Simulation summary

Ruddlesden–Popper NaPrTiO<sub>4</sub>(1 0 0) surface, 7.4 Å slab
functional: DFT-PBEsol
WF: 2.49 eV

La<sub>2</sub>ZnVO<sub>6</sub>(11-20) surface in R-3, 8.4 Å slab
functional: HSE12
total magnetic moment per atom: 0.10 μ_B/atom

NbCr6Sn3Ge3 in P3m1
functional: MACE-MPA-0 (machine-learned potential)
Debye temperature Θ<sub>D</sub> from the average sound velocity: 317.6 K

Nb4Ru5Zn in P4/mmm, neutral Zn vacancy, 40-atom cell, from the pure elements
functional: MACE-MPA-0 (machine-learned potential)
E<sub>f</sub>: 1.91 eV

Ga6PAs5 in Cm, (010) surface, 11.9 Å film
functional: DFT-r2SCAN
EA: 3.98 eV

YZr<sub>2</sub>Ni<sub>9</sub> in R-3m
functional: DFT (LDA)
remark: doubtful: it includes the strain energy of another functional's geometry
enthalpy of formation: -0.45 eV atom⁻¹

HfPtSe<sub>2</sub>Te<sub>2</sub> in Cm, 2D slab, 1 ML
functional: BEEF-vdW
remark: doubtful
EA: 4.93 eV

HfGe<sub>2</sub>SiO<sub>8</sub> in C2/m, neutral silicon antisite on the germanium site (SiGe), supercell size: 24 atoms
functional: DFT-r2SCAN
calculated largest gap near E<sub>F</sub>: 3.130 eV
calculated energy gap between occupied and unoccupied states: 3.130 eV

Cs<sub>2</sub>Sr<sub>2</sub>PAs in P4mm
functional: DFT-HSE06
calculated largest gap near E<sub>F</sub>: 1.721 eV
calculated energy gap between occupied and unoccupied states: 1.721 eV

Pd<sub>3</sub>In in Fmmm
functional: DFT-PBEsol
calculated VBM–CBM gap: 0.00 eV

TiRhPtAu in I-4m2, (100) surface, 7.9 Å film
functional: DFT-HSE06
calculated VBM–CBM gap: 0.00 eV

Sn<sub>2</sub>S<sub>3</sub>Se in Cm, arsenic incorporated on the sulfur sublattice (AsS) (site 3 of 3), As doping level: 5.56%
functional: DFT (LDA)
remark: doubtful: the moment doesn't fit the electron count, so bands are partly filled on this k-mesh
calculated largest gap near E<sub>F</sub>: 0.473 eV
calculated energy gap between occupied and unoccupied states: 0.000 eV

HgIn2PbI3Cl in Cm
functional: DFT-r2SCAN
enthalpy of formation: -0.74 eV atom⁻¹

Pr<sub>2</sub>CuO<sub>4</sub>(1 0 0) surface in I4/mmm, 5.9 Å slab
functional: DFT-PBEsol
density of states within about 0.2 eV of the Fermi energy: 1.917 states/eV per atom
spin polarisation near the Fermi level: 90.99 %
maximum spin magnetic moment on a single atom: 1.682 Bohr magnetons

V<sub>3</sub>Mo<sub>4</sub>(1 0 0) surface in I4/mmm, 4.6 Å slab
functional: DFT-HSE06
calculated VBM–CBM gap: 0.00 eV

In2Al2N3P in P3m1, (11-20) surface, 5.1 Å film
functional: DFT-HSE06
calculated minimum vertical band gap: 1.765 eV